Calculated properties

| formula | space group | method | remark | energy of mixing from Na2LaYS4 and Na2LaYTe4 in the P2/m structure [meV/atom] |
|---|---|---|---|---|
| YLaNa<sub>2</sub>TeS<sub>3</sub> | Pm | HSE06 | doubtful: it includes the strain energy of another functional's geometry | 41.83 |